{"formula": "low-density amorphous InGaZnO₄ (5.53 g/cm³)", "case": "O atom (bonded to 1 In and 3 Zn at 1.99 to 2.15 Å), no defects, quench #5", "xc": "r2SCAN meta-GGA", "remark": "such values missed their lab check; a learned potential made the glass", "C_Q(¹⁷O) [MHz]": -2.48, "asymmetry η_Q of the quadrupole coupling tensor": 0.85}
{"formula": "amorphous In-Ga-O with In:Ga = 3:1", "case": "O atom (bonded to 3 In; to 3 In and 1 Ga without the defect; 3.85 Å from the defect) at interstitial H (charge -1; as H on metal; nearest metals In at 1.9 Å, In at 2.0 Å, In at 3.2 Å, In at 3.4 Å and In at 3.5 Å)", "xc": "LAK on r²SCAN geometries", "remark": "such values missed their lab check; a learned potential made the glass; usually not the lowest form at this charge; the sign means little, as η is near 1", "C_Q(¹⁷O) [MHz]": 3.42}
{"formula": "amorphous In-Ga-Zn oxide (In:Ga:Zn = 4:2:3)", "case": "O atom (bonded to 2 In and 1 Zn; 2.97 Å from the defect) at interstitial H (charge +1; as a hydroxyl; nearest metals Ga at 2.4 Å, In at 2.7 Å, Ga at 2.8 Å, In at 2.8 Å and In at 2.8 Å)", "xc": "HSE06 on r²SCAN geometries", "remark": "such values missed their lab check; a learned potential made the glass", "C_Q(¹⁷O) [MHz]": 6.25}